| compound | symmetry | case | functional | remark | result | measured |
|---|---|---|---|---|---|---|
| CuZr | Pm-3m | - | r2SCAN | - | density of states within about 0.2 eV of the Fermi energy 1.417 states/eV per atom; mean Fermi velocity ⟨v<sub>F</sub>⟩ 2.814 10⁵ m/s; ΔE (vs. Cm phase) 52.84 meV atom⁻¹ | - |
| Pd<sub>4</sub>SiGe<sub>3</sub> | Pm | - | PBEsol | - | ρ<sub>calc</sub> 8.990 g/cm^3; average nearest-neighbor distance 2.473 Å; a 5.734 Å; b-axis length 3.489 Å; c lattice constant 6.201 Å; conventional unit-cell parameter β 90.05 degrees | - |
| YNbO<sub>4</sub> | Cmmm | - | PBE | - | bulk modulus 168 GPa | - |
| 2H-SiC | P63mc | +1.5% biaxial strain in the (0001) plane, other dimensions held | EDIP (force field) | - | lowest Γ-point phonon frequency excluding acoustic modes (imaginary reported as negative) 294.9 cm-1 | - |
| Cd5HgSe6 | P-3m1 | on the lattice of Cd5HgS6 | PBEsol | - | average nearest-neighbor distance 2.705 Å; average of the 6 shortest interatomic distances from the Se site 2.708 Å | - |
| Ag<sub>2</sub>LiCl<sub>2</sub>Br | P3m1 | +3% biaxial strain in the (0001) plane, other dimensions held | PBEsol | - | calculated band gap E<sub>g</sub> 1.60 eV | - |
| Ba2AgAuBi2 | P-6m2 | -1% uniaxial strain along [0001] | PET-OMat-S (machine-learned potential) | - | lowest Γ-point phonon frequency excluding acoustic modes (imaginary reported as negative) 17.70 cm-1 | - |
| TiO | P-6m2 | - | SCAN | doubtful: it includes the strain energy of another functional's geometry | formation energy per atom -2.78 eV atom⁻¹ | TiO (phase not stated): formation enthalpy = -543 kJ/mol (298 K) |
| NaPb<sub>2</sub>ReO<sub>6</sub> | Fm-3m | - | PBE | - | calculated band gap E<sub>g</sub> 1.46 eV | - |
| modderite (CoAs) | - | - | WC | - | density of states within about 0.2 eV of the Fermi energy 0.619 states/eV per atom | - |
| HfZrTi<sub>2</sub>O<sub>8</sub> | C222 | - | PBE | doubtful | m<sub>h</sub>* (harmonic average over directions) 2.618 mₑ | - |
| GeC | Pm | - | PBE | - | a 5.014 Å; b-axis length 2.817 Å; c lattice constant 7.540 Å; ρ<sub>calc</sub> 5.532 g/cm^3; average nearest-neighbor distance 1.829 Å; conventional unit-cell parameter β 107.4 degrees | - |